Calculated properties

| formula | case | functional | remark | Cu-Cl distance in the transition state (breaking bond) [Å] | magnitude of the transition state's imaginary frequency (rigid slab) [cm-1] | net Bader charge on the adsorbate in the transition state [e] | zero-point correction to the forward barrier [eV] |
|---|---|---|---|---|---|---|---|
| CuCl* → Cu* + Cl*, θ-CuAl2(001), Al-terminated, 6.2 C2H5·nm⁻² pre-adsorbed | supercell area of 1.46 nm² | rev-vdW-DF2 | the layer has a lower arrangement that the search missed; the surface itself rearranges | 3.23 | 37 | -1.08 | -0.01 |